With r²SCAN on HSE06 geometries, we obtain for a H(i)-F(i) pair in hexagonal GaN (charge +1, spin 1/2, about C1 symmetry, nucleus: Ga with 4 N at 1.92 to 1.95 Å, 4.38 Å from the atom with the most spin) (remark: a lower, rearranged state exists; the isotropic part lacks core polarization; in a test radical the isotropic part was over 25% off the all-electron value) a ⁶⁹Ga isotropic hyperfine coupling of 7.91 MHz and a b(⁶⁹Ga) (axial hf term, A∥ = a + 2b) of 2.52 MHz.